DFT results

With r2SCAN+rVV10, we obtain for HfSn<sub>2</sub>O<sub>6</sub> [Cmmm] a calculated density of 7.76 g/cc, an energy relative to competing phases of 21 meV atom⁻¹ and a crystal binding energy relative to isolated atoms of 5.98 eV/atom. Calculations on Ta<sub>2</sub>ON<sub>2</sub> [P2/m] with r2SCAN meta-GGA yield a calculated density of 11.70 g/cc, an energy relative to competing phases of 79 meV atom⁻¹, a crystal binding energy relative to isolated atoms of 7.44 eV/atom and a density of states at the Fermi level of 0.11 per eV per atom. Calculations on Mg<sub>3</sub>ScAlN<sub>4</sub> [C2/c] with r2SCAN meta-GGA yield a calculated density of 3.18 g/cc and a crystal binding energy relative to isolated atoms of 4.89 eV/atom. Calculations on NaAuF2 [R-3m] with G0W0@HSE06 yield a minimum direct energy gap E<sub>g</sub> from HSE06-based G₀W₀ of 5.14 eV and a difference between the lowest direct and fundamental band gaps (E<sub>dir</sub> − E<sub>g</sub>) from G₀W₀ on top of HSE06 of 1.15 eV. With HSE06 hybrid DFT, we obtain for KLi3Ti2F12 [R-3c] a computed energy gap of 7.15 eV. Calculations on MgCdZnO3 [Cmc21] with r2SCAN meta-GGA yield a magnetic moment per atom of 0.00 μB per atom. Calculations on PtBe [P4/mmm] with r2SCAN meta-GGA yield a ΔE<sub>f</sub> of -0.77 eV/atom. Calculations on CsVF<sub>3</sub> [P6<sub>3</sub>/mmc] with HSE06 hybrid DFT yield a computed energy gap of 3.95 eV. With the RPA on formation and cohesion (on r2SCAN's orbitals), we obtain for TiW<sub>2</sub>CoB<sub>3</sub> [Cmcm] (remark: from hcp Ti and ferromagnetic hcp Co) a random-phase-approximation (RPA) formation energy of -0.58 eV/atom. With r2SCAN+rVV10, we obtain for Cu2Hg2SiSe5 [Cc] a ΔE<sub>f</sub> of -0.28 eV/atom. Calculations on CaMnFe<sub>4</sub>O<sub>8</sub> [R3m] with r2SCAN+U yield an elastic shear modulus of 46 GPa and a Young's modulus of 126 GPa. With HSE06+D3, we obtain for RhC<sub>2</sub>O<sub>5</sub> [Pca2<sub>1</sub>] a computed energy gap of 2.64 eV. With r2SCAN meta-GGA, we obtain for Ba<sub>2</sub>AgC [C2/m] an average volume per atom of 38.7 A^3/atom. With r2SCAN meta-GGA, we obtain for a LiNd<sub>2</sub>RuO<sub>6</sub>(10-2) slab [P2<sub>1</sub>/c] a surface energy per unit area of 1.15 J m-2. Calculations on CoRh<sub>3</sub>Bi<sub>8</sub> [P1] with r2SCAN+rVV10 yield a ΔE<sub>f</sub> of -0.12 eV/atom. Calculations on Zr<sub>2</sub>SiN<sub>4</sub> [Pbam] with r2SCAN meta-GGA yield a magnetic moment per atom of 0.00 μB per atom. With r2SCAN meta-GGA, we obtain for a Ti<sub>6</sub>Ni<sub>5</sub>Ga(-121) slab [P-1] a surface energy per unit area of 1.92 J m-2. With r2SCAN meta-GGA, we obtain for ZnMn<sub>3</sub>O<sub>4</sub> [I-42m] a computed energy gap of 0.42 eV. With r2SCAN+rVV10, we obtain for Pb3Cu3(PO4)4 [C2/c] (remark: the magnetic order is undecided) a magnetic moment per atom of 0.04 μB per atom. With r2SCAN meta-GGA, we obtain for Nb<sub>7</sub>Al [Pm-3] (spin-paired calculation) a calculated density of 7.86 g/cc, a crystal binding energy relative to isolated atoms of 6.19 eV/atom and a density of states at the Fermi level of 0.90 per eV per atom. With r2SCAN meta-GGA, we obtain for the (112) surface of Cu4PdO5 [C2/c] a surface energy per unit area of 1.07 J m-2. Calculations on DyNiPtO4 [P-1] with r2SCAN+U yield an average volume per atom of 11.3 A^3/atom. Calculations on Ba<sub>2</sub>(VO)<sub>3</sub>(PF<sub>6</sub>)F<sub>12</sub> [R32] with HSE06 hybrid DFT yield a computed energy gap of 5.74 eV. With r2SCAN+rVV10, we obtain for Co<sub>3</sub>In<sub>3</sub>P<sub>4</sub> [P1] (spin-paired calculation) a computed energy gap of 0.00 eV. Calculations on CrMn2Pd [Pmma] with r2SCAN meta-GGA yield an average volume per atom of 14.5 A^3/atom. Calculations on iron monotelluride [P6<sub>3</sub>/mmc] with r2SCAN+rVV10 yield a magnetic moment per atom of 0.00 μB per atom. With r2SCANh, we obtain for GaAlTe<sub>2</sub> [P2<sub>1</sub>] a magnetic moment per atom of 0.00 μB per atom. Calculations on In<sub>2</sub>AsN [Pna2<sub>1</sub>] with r2SCAN+rVV10 yield an average volume per atom of 20.8 A^3/atom. With r2SCAN meta-GGA, we obtain for LiMgGaAlPbBi [P2<sub>1</sub>/m] a ΔE<sub>f</sub> of -0.21 eV/atom. With r2SCAN meta-GGA, we obtain for NbMnC [P4/nmm] a calculated density of 7.16 g/cc, a crystal binding energy relative to isolated atoms of 6.20 eV/atom and a density of states at the Fermi level of 0.242 per eV per atom. Calculations on Fe<sub>5</sub>Ni<sub>5</sub>Si<sub>6</sub> [Amm2] (double counting: fixed, bands: r2scan, kelvin: 300) with r2SCAN+DMFT at 300 K with a fixed double counting yield a smaller of the magnetic-ion shares of the valence and conduction band edge states in DMFT, taken as 0 when no gap exists or a wide band sets it of 0.00 %. With r2SCAN meta-GGA, we obtain for ScZn<sub>2</sub>Ga [Pnma] a calculated density of 6.24 g/cc, an energy relative to competing phases of 66 meV atom⁻¹, a crystal binding energy relative to isolated atoms of 2.86 eV/atom and a density of states at the Fermi level of 0.29 per eV per atom.